Relaxed structures from a DFT study of an N vacancy near the interface of Si3N4 on GaN(1-100)

They can include metastable forms and reference structures, such as a clean host or a free molecule. Learned potentials proposed many of the starting structures, and made any amorphous part.

A periodic cell (Ga80H18N149Si50, charge +1), relaxed in r2SCAN:
297
Lattice="12.7344 0 0 0 10.3688 0 -0.7444 -0.0573 24.4299" pbc="T T T"
Ga 4.698 2.428 0.429
Ga 7.787 2.591 0.444
Ga 10.932 2.443 0.513
N 4.554 4.466 0.534
Ga 1.464 2.538 0.646
N 1.423 9.606 0.621
N 1.291 4.575 0.7
N 7.691 4.604 0.707
N 10.845 9.688 0.697
N 10.829 4.457 0.758
Ga 1.274 7.685 0.909
Ga 10.833 7.723 0.933
Ga 4.554 7.751 0.934
N 4.731 9.692 0.863
Ga 7.713 7.714 0.963
N 7.767 9.653 0.984
N 9.341 1.948 1.545
Ga 12.539 10.33 1.507
N 3.086 1.928 1.595
N 12.55 1.917 1.56
N 6.251 1.992 1.581
Ga 2.95 5.142 1.565
Ga 3.026 10.334 1.628
Ga 9.355 0.01 1.736
Ga 6.104 5.129 1.687
Ga 9.276 5.137 1.741
Ga 12.442 5.142 1.692
Ga 6.219 0.056 1.795
N 2.91 7.09 1.765
N 6.102 7.064 1.842
N 9.281 7.075 1.882
N 12.414 7.1 1.86
Ga 12.493 2.532 3.416
Ga 3.098 2.583 3.395
Ga 6.196 2.578 3.448
Ga 9.334 2.559 3.436
N 2.962 4.505 3.446
N 12.529 9.739 3.426
N 6.123 4.512 3.515
N 12.502 4.471 3.521
N 2.96 9.73 3.482
N 9.307 4.495 3.553
Ga 2.929 7.746 3.575
Ga 6.129 7.753 3.621
Ga 9.309 7.75 3.649
Ga 12.478 7.764 3.626
N 6.162 9.717 3.59
N 9.354 9.714 3.555
Ga 1.364 0.019 4.381
N 4.585 1.932 4.415
N 7.763 1.933 4.413
N 10.943 1.924 4.398
Ga 1.369 5.146 4.407
Ga 4.54 5.166 4.44
Ga 4.554 10.346 4.448
Ga 10.953 10.341 4.431
Ga 10.906 5.142 4.469
Ga 7.716 5.158 4.467
N 1.35 7.098 4.486
N 4.515 7.117 4.494
N 7.71 7.106 4.531
N 10.905 7.097 4.535
Ga 7.761 10.352 4.475
N 1.379 4.501 6.247
N 1.371 9.729 6.217
Ga 1.378 2.572 6.314
Ga 4.577 2.583 6.268
Ga 7.748 2.57 6.274
Ga 10.924 2.561 6.265
N 4.55 4.528 6.273
N 7.721 4.515 6.293
N 10.91 4.506 6.298
Ga 1.36 7.75 6.303
Ga 10.901 7.739 6.349
Ga 4.54 7.756 6.324
Ga 7.719 7.751 6.347
N 4.542 9.712 6.27
N 7.75 9.705 6.286
N 10.949 9.697 6.265
Ga 6.149 -0.012 7.17
N -0.207 1.916 7.187
N 2.974 1.933 7.178
N 6.153 1.943 7.206
N 9.344 1.923 7.193
Ga 9.307 5.144 7.233
Ga 12.509 5.142 7.203
Ga 2.97 5.163 7.212
Ga 6.14 5.165 7.23
N 2.943 7.115 7.219
N 6.123 7.117 7.245
N 9.304 7.095 7.247
N 12.512 7.095 7.217
Ga -0.205 10.327 7.197
Ga 2.953 10.344 7.183
Ga 9.349 10.337 7.18
N -0.21 4.487 9.029
N 2.981 4.535 9.048
N -0.183 9.681 9.023
N 2.955 9.714 9.007
N 6.149 9.726 8.975
N 9.342 9.68 8.984
Ga -0.197 2.54 9.071
Ga 2.982 2.59 9.051
Ga 6.163 2.595 9.072
Ga 9.342 2.553 9.056
N 6.143 4.536 9.061
N 9.291 4.5 9.064
Ga -0.245 7.725 9.05
Ga 9.282 7.726 9.083
Ga 2.949 7.757 9.052
Ga 6.131 7.771 9.081
Ga 4.566 0.032 9.873
Ga 7.754 -0.018 9.878
N 10.889 7.046 9.936
N 1.349 7.093 9.944
Ga 10.931 10.287 9.915
N 1.416 1.909 9.988
N 7.759 1.945 9.996
N 10.945 1.873 9.967
N 4.553 1.992 10.004
Ga 1.376 5.136 9.969
Ga 10.907 5.095 9.954
Ga 4.577 5.178 10.021
Ga 7.707 5.156 10.049
N 4.53 7.129 9.979
N 7.691 7.106 10.037
Ga 1.394 10.322 9.999
N 7.757 9.684 11.64
N 4.612 9.78 11.64
N 10.946 9.583 11.689
Ga 1.458 2.524 11.842
Ga 10.973 2.456 11.833
N 10.901 4.397 11.751
N 1.405 4.468 11.783
Ga 10.83 7.642 11.764
Ga 1.293 7.735 11.754
Ga 4.486 7.822 11.785
Ga 7.799 2.598 11.865
Ga 4.564 2.675 11.878
N 7.658 4.548 11.905
N 4.606 4.62 11.881
Ga 7.649 7.761 11.9
N 1.429 9.692 11.853
Ga 6.224 0.049 12.546
N 6.172 1.971 12.648
N -0.304 6.96 12.629
Ga 9.358 10.145 12.625
N -0.097 1.848 12.749
Ga -0.237 4.961 12.712
N 2.853 7.104 12.702
N 9.382 1.734 12.789
Ga 9.332 4.961 12.791
Ga 2.94 5.171 12.767
N 9.27 6.943 12.766
Ga -0.231 10.244 12.756
Ga 3.137 10.336 12.768
N 6 7.371 12.933
N 3.033 1.929 12.975
Ga 6.121 5.303 13.047
H 6.162 2.147 13.655
N 3.84 9.172 14.143
H 11.956 9.89 14.139
Si 2.669 7.986 14.229
N 8.961 9.203 14.21
N -0.314 4.04 14.348
Si -0.298 7.42 14.298
N 9.298 3.884 14.37
N 3.166 4.348 14.415
Si 9.278 7.546 14.446
Si 5.452 8.562 14.362
N 6.367 9.978 14.372
Si 9.579 2.194 14.513
Si -0.106 2.38 14.461
Si 2.912 2.663 14.65
N 1.055 8.453 14.61
N 6.021 5 14.991
N 10.883 7.516 14.963
N 11.166 1.777 15.127
Si 7.873 10.047 15.189
N 1.401 2.145 15.393
N 0.292 6.284 15.412
Si 4.477 4.424 15.523
N 8.426 6.328 15.493
H 11.169 0.859 15.558
N 8.577 1.236 15.628
N 2.876 7.148 15.687
N 4.275 2.652 15.802
Si -0.359 4.824 15.849
N 5.573 7.577 15.754
Si 9.18 4.687 15.856
Si 6.765 6.314 16.035
H 10.939 7.294 15.951
Si 1.274 7.442 16.091
H 7.326 3.52 16.444
N 10.778 4.852 16.515
N 7.684 9.05 16.549
Si 4.193 7.115 16.69
H 6.707 8.816 16.696
N 2.229 0.107 16.89
N 8.248 3.567 16.881
N 4.262 5.371 16.985
Si 1.617 1.754 17.138
H 1.59 4.868 17.111
N 0.647 4.508 17.233
Si 8.645 1.89 17.298
Si 4.426 2.237 17.467
N 0.792 8.018 17.566
H 9.905 9.769 17.574
Si 1.037 9.719 17.845
N 6.612 6.259 17.897
Si 8.532 9.469 17.949
N 12.043 9.948 17.938
N 4.785 0.596 18.027
N 2.85 2.518 18.138
Si 10.861 5.344 18.124
N 3.843 8.097 18.079
Si 3.43 9.841 18.096
N 5.622 3.288 18.236
Si 5.373 5.09 18.247
N 7.74 0.669 18.31
N 0.234 2.004 18.266
N 10.098 2.12 18.277
N 10.9 7.039 18.301
Si 12.079 8.213 18.465
Si 11.498 1.05 18.7
Si 0.37 3.705 18.721
H 2.322 6.2 18.864
Si 6.21 0.272 19.028
N 9.331 5.134 18.977
N 8.459 8.081 18.967
N 11.577 4.225 19.244
N 2.086 9.847 19.233
Si 6.858 7.508 19.276
Si 9.962 3.523 19.41
Si 9.535 6.843 19.389
Si 3.417 6.999 19.409
N 6.04 9.003 19.415
N 4.757 5.85 19.705
Si 5.797 2.773 19.904
Si 2.762 2.883 19.857
N 1.57 4.166 19.917
H 7.509 4.356 19.892
N -0.151 8.361 20.078
H 5.314 8.927 20.123
N 11.042 0.454 20.361
N 6.017 1.176 20.51
N 4.314 3.266 20.508
Si 1.48 8.926 20.511
N 6.96 3.843 20.587
N 2.822 7.835 20.814
N 9.454 2.832 20.936
H 12.076 3.342 20.947
N 2.11 1.808 20.996
N 9.977 6.886 21.01
N 6.882 7.214 21.005
Si 4.777 4.801 21.11
H 10.696 6.185 21.209
Si 11.87 9.503 21.164
H 2.745 1.103 21.34
H 7.051 6.259 21.286
Si 1.747 4.977 21.46
Si 10.62 1.706 21.553
N -0.636 2.532 21.557
N 0.693 9.782 21.803
Si 8.026 3.235 21.875
N 3.347 5.222 21.877
Si 0.959 2.316 22.148
Si 5.889 1.008 22.291
N 1.15 6.387 22.355
Si 9.785 7.825 22.388
Si 6.933 8.261 22.438
H 11.559 3.888 22.471
Si 2.617 7.444 22.499
N 10.981 9.057 22.538
N 8.511 9.03 22.647
N 1.219 3.913 22.666
N 5.574 4.84 22.693
N 5.736 9.584 22.671
N 7.12 2.101 22.908
N 8.444 4.602 22.863
N 11.447 4.833 22.867
N 2.683 9.178 23.115
N 10.144 1.32 23.202
N 4.43 1.254 23.305
Si 0.325 5.191 23.418
Si 4.068 5.29 23.431
Si 9.83 10.018 23.385
Si 1.211 10.074 23.378
Si 6.987 5.332 23.526
Si 4.181 9.92 23.53
N 1.019 1.384 23.565
Si 9.949 5.156 23.578
N 9.895 6.818 23.737
N 3.732 6.919 23.691
N 6.89 7.029 23.651
H 0.017 6.814 24.088
H 6.965 9.853 24.427

A periodic cell (Ga80H18N149Si50, charge +1), relaxed in HSE06:
297
Lattice="12.7344 0 0 0 10.3688 0 -0.7444 -0.0573 24.4299" pbc="T T T"
Ga 4.701 2.428 0.43
Ga 7.788 2.596 0.444
Ga 10.931 2.442 0.512
N 4.558 4.469 0.531
Ga 1.466 2.539 0.644
N 1.429 9.611 0.622
N 1.296 4.58 0.698
N 7.693 4.608 0.703
N 10.848 9.691 0.696
N 10.831 4.457 0.755
Ga 1.28 7.687 0.905
Ga 10.836 7.725 0.928
Ga 4.556 7.754 0.931
N 4.731 9.694 0.861
Ga 7.716 7.713 0.961
N 7.768 9.653 0.982
N 9.341 1.95 1.545
Ga 12.543 10.333 1.506
N 3.088 1.931 1.593
N 12.552 1.92 1.558
N 6.253 1.994 1.581
Ga 2.955 5.147 1.561
Ga 3.027 10.336 1.626
Ga 9.355 0.01 1.733
Ga 6.107 5.133 1.683
Ga 9.279 5.141 1.736
Ga 12.444 5.146 1.685
Ga 6.221 0.056 1.791
N 2.914 7.093 1.764
N 6.104 7.067 1.841
N 9.284 7.078 1.88
N 12.418 7.104 1.855
Ga 12.489 2.538 3.409
Ga 3.106 2.588 3.389
Ga 6.199 2.579 3.449
Ga 9.335 2.56 3.436
N 2.965 4.508 3.444
N 12.531 9.74 3.425
N 6.126 4.514 3.512
N 9.31 4.498 3.548
N 12.505 4.475 3.516
N 2.963 9.732 3.48
Ga 2.933 7.747 3.574
Ga 6.132 7.755 3.619
Ga 9.312 7.752 3.647
Ga 12.48 7.764 3.622
N 6.163 9.72 3.588
N 9.357 9.717 3.554
Ga 1.366 0.007 4.381
N 4.586 1.935 4.415
N 7.764 1.935 4.413
N 10.946 1.926 4.397
Ga 1.371 5.146 4.405
Ga 4.544 5.168 4.439
Ga 4.555 10.348 4.447
Ga 10.955 10.343 4.43
Ga 10.908 5.143 4.466
Ga 7.719 5.159 4.466
N 1.353 7.101 4.484
N 4.519 7.119 4.494
N 7.712 7.109 4.53
N 10.907 7.1 4.533
Ga 7.763 10.353 4.473
N 1.38 4.503 6.247
N 1.373 9.73 6.218
Ga 1.379 2.576 6.323
Ga 4.578 2.584 6.269
Ga 7.75 2.571 6.275
Ga 10.927 2.562 6.264
N 4.551 4.53 6.272
N 7.723 4.517 6.292
N 10.912 4.508 6.296
Ga 1.362 7.749 6.304
Ga 10.904 7.739 6.348
Ga 4.543 7.757 6.324
Ga 7.721 7.752 6.347
N 4.543 9.714 6.27
N 7.752 9.707 6.285
N 10.951 9.7 6.264
Ga 6.151 -0.012 7.171
N -0.205 1.917 7.188
N 2.974 1.935 7.179
N 6.153 1.945 7.206
N 9.346 1.925 7.194
Ga 9.309 5.145 7.233
Ga 12.51 5.143 7.204
Ga 2.972 5.164 7.212
Ga 6.142 5.165 7.231
N -0.221 7.097 7.218
N 2.945 7.117 7.22
N 6.125 7.118 7.246
N 9.307 7.097 7.247
Ga -0.203 10.328 7.197
Ga 2.955 10.344 7.183
Ga 9.351 10.338 7.18
N -0.209 4.488 9.03
N 2.981 4.535 9.049
N -0.182 9.683 9.024
N 2.957 9.714 9.007
N 6.15 9.726 8.976
N 9.345 9.681 8.984
Ga -0.196 2.539 9.074
Ga 2.983 2.589 9.054
Ga 6.164 2.594 9.073
Ga 9.344 2.553 9.057
N 6.144 4.537 9.062
N 9.294 4.501 9.065
Ga -0.243 7.724 9.053
Ga 9.284 7.726 9.085
Ga 2.951 7.756 9.055
Ga 6.132 7.77 9.083
Ga 4.567 0.031 9.876
Ga 7.756 -0.018 9.878
N 10.892 7.048 9.941
N 1.351 7.095 9.949
Ga 10.933 10.287 9.916
N 1.417 1.909 9.992
N 7.76 1.945 9.996
N 10.947 1.875 9.971
N 4.554 1.992 10.006
Ga 1.377 5.136 9.971
Ga 10.909 5.095 9.958
Ga 4.578 5.178 10.022
N 4.532 7.129 9.983
N 7.694 7.106 10.039
Ga 1.396 10.321 10
Ga 7.709 5.155 10.052
N 7.759 9.683 11.64
N 4.614 9.778 11.643
N 10.947 9.584 11.691
Ga 1.46 2.523 11.848
Ga 10.973 2.456 11.838
N 10.902 4.398 11.755
N 1.406 4.467 11.785
Ga 10.832 7.641 11.77
Ga 1.295 7.734 11.761
Ga 4.485 7.823 11.791
Ga 7.799 2.594 11.866
Ga 4.565 2.671 11.882
N 7.659 4.546 11.908
N 4.609 4.617 11.882
Ga 7.653 7.761 11.903
N 1.433 9.692 11.855
Ga 6.226 0.043 12.548
N 6.173 1.964 12.647
N -0.301 6.959 12.635
Ga 9.359 10.143 12.625
Ga -0.236 4.96 12.715
N 2.855 7.099 12.704
N 9.382 1.735 12.79
N -0.096 1.85 12.754
Ga 9.332 4.957 12.795
Ga 2.944 5.166 12.768
N 9.27 6.939 12.767
Ga -0.229 10.244 12.754
Ga 3.138 10.332 12.771
N 6.002 7.369 12.935
N 3.034 1.927 12.981
Ga 6.12 5.301 13.049
H 6.165 2.139 13.652
N 3.846 9.16 14.135
H 11.964 9.87 14.142
Si 2.673 7.978 14.232
N 8.961 9.194 14.204
Si -0.296 7.419 14.303
N 9.301 3.88 14.373
N -0.31 4.044 14.354
N 3.173 4.346 14.415
Si 9.277 7.539 14.447
Si 5.458 8.552 14.357
N 6.373 9.968 14.372
Si 9.582 2.191 14.513
Si -0.105 2.384 14.464
N 1.06 8.447 14.613
Si 2.911 2.665 14.656
N 6.018 4.999 14.993
N 10.881 7.506 14.963
N 11.168 1.774 15.121
Si 7.879 10.038 15.187
N 1.4 2.148 15.398
N 0.289 6.288 15.427
H 11.173 0.856 15.547
Si 4.476 4.425 15.53
N 8.421 6.318 15.489
N 8.586 1.226 15.627
N 2.878 7.15 15.694
N 4.267 2.658 15.813
N 5.576 7.576 15.755
Si 9.178 4.681 15.858
Si -0.364 4.826 15.855
H 10.938 7.272 15.946
Si 6.76 6.307 16.035
Si 1.275 7.449 16.098
H 7.325 3.519 16.462
N 10.774 4.854 16.518
N 7.697 9.041 16.546
Si 4.198 7.118 16.695
H 6.723 8.787 16.679
N 2.22 0.113 16.906
N 8.252 3.556 16.882
N 4.265 5.375 16.989
Si 1.613 1.758 17.143
H 1.573 4.871 17.125
N 0.635 4.503 17.24
Si 8.648 1.879 17.295
Si 4.415 2.245 17.477
N 0.79 8.025 17.572
H 9.904 9.779 17.599
N 6.609 6.26 17.894
Si 1.031 9.724 17.863
N 12.038 9.947 17.95
N 4.774 0.607 18.038
Si 8.525 9.467 17.952
N 2.839 2.526 18.143
Si 10.862 5.338 18.129
N 3.841 8.103 18.081
Si 3.424 9.847 18.104
N 5.616 3.293 18.242
N 7.731 0.667 18.301
N 0.232 1.997 18.273
N 10.093 2.111 18.282
Si 5.373 5.093 18.251
N 10.904 7.032 18.315
Si 12.076 8.213 18.471
Si 11.495 1.049 18.709
Si 0.364 3.697 18.726
H 2.338 6.187 18.862
Si 6.204 0.278 19.025
N 9.332 5.129 18.978
N 8.454 8.075 18.965
N 11.57 4.213 19.245
N 2.086 9.847 19.244
Si 6.851 7.51 19.273
Si 9.955 3.516 19.409
Si 9.531 6.838 19.39
Si 3.421 7.001 19.409
N 6.036 9.008 19.404
N 4.771 5.861 19.709
Si 5.787 2.774 19.908
Si 2.753 2.89 19.86
N 1.562 4.171 19.921
H 7.501 4.353 19.897
N -0.152 8.369 20.081
H 5.329 8.933 20.129
N 11.048 0.464 20.368
N 6.015 1.179 20.512
N 4.306 3.275 20.507
Si 1.478 8.922 20.517
N 6.948 3.847 20.592
N 2.815 7.829 20.813
N 9.443 2.829 20.935
H 12.068 3.339 20.944
N 2.101 1.814 20.995
N 9.967 6.885 21.012
N 6.879 7.231 21.005
Si 4.782 4.806 21.109
H 10.682 6.184 21.216
Si 11.87 9.51 21.167
H 2.729 1.102 21.334
H 6.997 6.272 21.292
Si 1.751 4.977 21.464
Si 10.615 1.71 21.558
N -0.646 2.542 21.571
N 0.693 9.776 21.81
Si 8.018 3.235 21.876
N 3.351 5.234 21.875
Si 0.952 2.317 22.148
Si 5.888 1.011 22.295
N 1.157 6.38 22.364
Si 9.777 7.827 22.387
Si 6.935 8.267 22.441
H 11.566 3.903 22.467
Si 2.62 7.436 22.497
N 10.972 9.06 22.531
N 1.223 3.911 22.667
N 5.576 4.848 22.69
N 8.511 9.031 22.656
N 5.741 9.591 22.677
N 7.115 2.106 22.911
N 8.445 4.599 22.864
N 11.453 4.842 22.873
N 2.687 9.175 23.112
N 10.134 1.321 23.203
N 4.431 1.253 23.307
Si 0.331 5.188 23.421
Si 4.072 5.295 23.43
Si 9.829 10.018 23.384
Si 1.217 10.075 23.38
Si 6.991 5.334 23.523
Si 4.183 9.92 23.53
N 1.023 1.385 23.564
Si 9.95 5.157 23.578
N 6.89 7.03 23.648
N 9.889 6.819 23.735
N 3.735 6.922 23.691
H 0.011 6.829 24.078
H 6.964 9.848 24.426

A periodic cell (Ga80H18N149Si50, net moment 1 μB), relaxed in HSE06:
297
Lattice="12.7344 0 0 0 10.3688 0 -0.7444 -0.0573 24.4299" pbc="T T T"
H 7.709 9.916 0.002
Ga 4.698 2.434 0.426
Ga 10.93 2.45 0.505
Ga 7.787 2.604 0.455
N 4.562 4.487 0.527
Ga 1.467 2.543 0.631
N 1.431 9.625 0.614
N 1.296 4.599 0.689
N 7.694 4.619 0.703
N 10.848 9.702 0.692
N 10.83 4.473 0.751
Ga 1.279 7.707 0.906
Ga 10.837 7.739 0.931
Ga 4.554 7.765 0.932
N 4.731 9.704 0.858
Ga 7.715 7.723 0.968
N 7.769 9.662 0.987
N 3.111 1.941 1.535
N 12.536 1.928 1.497
N 9.341 1.961 1.539
Ga 12.549 10.35 1.516
N 6.253 2.003 1.575
Ga 2.954 5.167 1.566
Ga 3.023 10.357 1.638
Ga 9.359 0.023 1.736
Ga 6.105 5.141 1.686
Ga 9.282 5.15 1.74
Ga 12.447 5.168 1.687
Ga 6.218 0.067 1.795
N 2.912 7.118 1.762
N 6.103 7.077 1.841
N 9.286 7.089 1.881
N 12.42 7.131 1.856
Ga 2.948 2.597 3.356
Ga 6.162 2.582 3.449
Ga 9.364 2.565 3.439
Ga 12.624 2.562 3.365
N 2.976 4.545 3.43
N 12.56 9.763 3.442
N 6.128 4.52 3.51
N 9.312 4.504 3.548
N 12.498 4.51 3.505
N 2.938 9.754 3.496
Ga 2.922 7.767 3.582
Ga 6.127 7.766 3.623
Ga 12.495 7.785 3.631
N 6.156 9.734 3.592
N 9.367 9.732 3.557
Ga 9.319 7.764 3.651
Ga 4.534 0.001 4.445
Ga 10.98 -0.004 4.427
N 7.763 1.944 4.4
N 11.008 1.947 4.37
N 4.521 1.955 4.385
Ga 1.375 5.138 4.403
Ga 4.537 5.167 4.429
Ga 7.764 -0.007 4.47
Ga 1.368 0.075 4.483
Ga 10.917 5.145 4.46
Ga 7.72 5.158 4.46
N 1.355 7.096 4.494
N 4.517 7.125 4.492
N 7.714 7.113 4.525
N 10.912 7.107 4.531
Ga 1.378 2.438 6.249
Ga 10.949 2.547 6.249
N 1.382 4.432 6.231
Ga 4.557 2.568 6.25
Ga 7.75 2.567 6.263
N 4.554 4.517 6.265
N 7.724 4.514 6.289
N 10.913 4.495 6.29
Ga 1.364 7.712 6.323
Ga 4.537 7.745 6.322
Ga 7.723 7.747 6.342
Ga 10.913 7.728 6.347
N 1.374 9.658 6.286
N 4.542 9.705 6.27
N 7.753 9.704 6.283
N 10.955 9.691 6.263
N 2.991 1.911 7.216
N 6.151 1.938 7.193
N 9.35 1.918 7.181
N 12.512 1.893 7.229
Ga -0.208 5.095 7.191
Ga 2.96 5.116 7.199
Ga 9.316 5.134 7.224
Ga 6.137 5.154 7.221
N 2.953 7.074 7.228
N 6.127 7.109 7.243
N 9.309 7.089 7.245
N 12.509 7.055 7.226
Ga -0.203 10.309 7.215
Ga 2.957 10.325 7.201
Ga 9.356 10.331 7.172
Ga 6.148 10.35 7.163
Ga 9.349 2.541 9.044
N -0.207 4.47 9.037
Ga -0.242 7.7 9.049
N -0.186 9.657 9.045
N 2.964 9.689 9.028
N 6.152 9.717 8.974
N 9.346 9.672 8.983
Ga -0.195 2.521 9.075
Ga 2.984 2.569 9.054
Ga 6.16 2.582 9.058
N 2.983 4.516 9.054
N 6.145 4.526 9.058
N 9.295 4.489 9.062
Ga 2.953 7.732 9.05
Ga 9.287 7.716 9.078
Ga 6.132 7.76 9.075
Ga 4.57 0.02 9.878
N 10.889 7.034 9.944
Ga 7.757 10.342 9.871
Ga 10.932 10.275 9.92
N 1.419 1.89 10.005
N 7.761 1.937 9.988
N 10.94 1.862 9.982
N 4.561 1.98 10.017
Ga 1.379 5.117 9.967
Ga 7.71 5.144 10.041
Ga 10.911 5.082 9.95
Ga 4.578 5.163 10.015
N 1.353 7.076 9.954
N 4.537 7.115 9.986
N 7.694 7.097 10.037
Ga 1.398 10.303 10.002
N 7.76 9.676 11.638
N 4.618 9.768 11.648
N 10.946 9.574 11.699
Ga 10.971 2.448 11.836
Ga 1.46 2.51 11.847
N 10.902 4.39 11.755
N 1.407 4.455 11.789
Ga 10.833 7.632 11.767
Ga 1.297 7.723 11.758
Ga 4.488 7.812 11.786
Ga 7.799 2.586 11.854
Ga 4.57 2.661 11.879
N 7.659 4.538 11.904
N 4.611 4.607 11.883
Ga 7.653 7.753 11.895
N 1.433 9.68 11.864
Ga 6.228 0.037 12.546
N 6.179 1.958 12.649
N -0.3 6.95 12.636
Ga 9.358 10.137 12.625
Ga -0.235 4.952 12.711
N 2.857 7.09 12.706
N 9.379 1.728 12.793
N -0.097 1.842 12.759
Ga 9.332 4.95 12.789
Ga 2.946 5.156 12.764
N 9.269 6.933 12.767
Ga -0.228 10.236 12.757
Ga 3.139 10.323 12.771
N 6.004 7.362 12.935
N 3.037 1.919 12.987
Ga 6.121 5.292 13.043
H 6.176 2.134 13.653
N 3.846 9.154 14.139
H 11.967 9.87 14.149
Si 2.674 7.97 14.229
N 8.961 9.189 14.208
Si -0.296 7.413 14.301
N 9.299 3.876 14.372
N -0.312 4.04 14.354
N 3.173 4.342 14.416
Si 9.277 7.534 14.444
Si 5.458 8.545 14.353
N 6.373 9.962 14.371
Si 9.58 2.187 14.511
Si -0.106 2.38 14.464
N 1.061 8.44 14.612
Si 2.912 2.66 14.654
N 6.019 4.995 14.993
N 10.881 7.502 14.96
N 11.166 1.773 15.124
Si 7.878 10.034 15.187
N 1.4 2.147 15.399
N 0.287 6.285 15.428
H 11.171 0.854 15.546
Si 4.477 4.421 15.529
N 8.42 6.315 15.491
N 8.584 1.223 15.627
N 2.877 7.144 15.694
N 4.269 2.654 15.812
N 5.576 7.572 15.754
Si 9.177 4.678 15.855
Si -0.365 4.822 15.853
H 10.938 7.273 15.944
Si 6.758 6.303 16.034
Si 1.275 7.445 16.096
H 7.323 3.52 16.469
N 10.773 4.854 16.514
N 7.692 9.04 16.547
Si 4.197 7.116 16.694
H 6.719 8.785 16.679
N 2.222 0.115 16.905
N 8.253 3.554 16.882
N 4.266 5.373 16.988
Si 1.613 1.76 17.143
H 1.573 4.867 17.12
N 0.635 4.5 17.237
Si 8.65 1.878 17.293
Si 4.415 2.246 17.477
N 0.789 8.027 17.568
H 9.902 9.777 17.595
N 6.608 6.26 17.895
Si 1.033 9.725 17.86
N 12.039 9.951 17.943
N 4.775 0.608 18.036
Si 8.524 9.467 17.952
N 2.841 2.529 18.141
Si 10.859 5.344 18.123
N 3.843 8.103 18.079
Si 3.425 9.847 18.103
N 5.618 3.293 18.239
N 7.732 0.668 18.299
N 0.234 2 18.274
N 10.096 2.113 18.278
Si 5.372 5.094 18.252
N 10.901 7.037 18.309
Si 12.076 8.217 18.467
Si 11.498 1.051 18.708
Si 0.364 3.701 18.727
H 2.34 6.193 18.857
Si 6.205 0.281 19.025
N 9.33 5.135 18.973
N 8.453 8.077 18.965
N 11.568 4.22 19.238
N 2.086 9.847 19.24
Si 6.85 7.512 19.276
Si 9.954 3.52 19.404
Si 9.532 6.842 19.391
Si 3.423 7.003 19.41
N 6.036 9.011 19.402
N 4.77 5.861 19.709
Si 5.79 2.776 19.906
Si 2.753 2.897 19.859
N 1.565 4.181 19.915
H 7.499 4.361 19.897
N -0.152 8.37 20.075
H 5.342 8.939 20.14
N 11.046 0.462 20.36
N 6.02 1.182 20.508
N 4.309 3.275 20.501
Si 1.478 8.924 20.516
N 6.946 3.854 20.59
N 2.817 7.832 20.81
N 9.436 2.834 20.924
H 12.047 3.371 20.948
N 2.099 1.822 20.991
N 9.969 6.891 21.011
N 6.877 7.236 21.006
Si 4.782 4.804 21.113
H 10.677 6.184 21.222
Si 11.869 9.51 21.165
H 6.968 6.276 21.297
H 2.743 1.14 21.362
Si 10.607 1.713 21.547
N -0.655 2.55 21.541
Si 1.75 4.986 21.465
N 0.691 9.771 21.806
Si 8.017 3.243 21.877
N 3.351 5.223 21.879
Si 0.938 2.329 22.133
Si 5.89 1.017 22.296
N 1.162 6.393 22.362
Si 9.775 7.833 22.387
Si 6.935 8.274 22.445
H 11.559 3.92 22.467
Si 2.619 7.457 22.501
N 10.97 9.065 22.527
N 8.51 9.037 22.649
N 1.203 3.923 22.655
N 5.579 4.861 22.686
N 5.743 9.597 22.675
N 7.114 2.115 22.909
N 8.446 4.609 22.859
N 11.447 4.861 22.862
N 2.688 9.191 23.103
N 10.12 1.326 23.181
N 4.434 1.263 23.292
Si 0.327 5.204 23.422
Si 4.075 5.308 23.431
Si 9.829 10.026 23.383
Si 1.213 10.088 23.377
N 1.001 1.393 23.538
Si 6.994 5.342 23.526
Si 4.183 9.932 23.532
Si 9.948 5.169 23.581
N 9.886 6.83 23.736
N 3.74 6.938 23.682
N 6.891 7.038 23.651
H 0.007 6.841 24.078
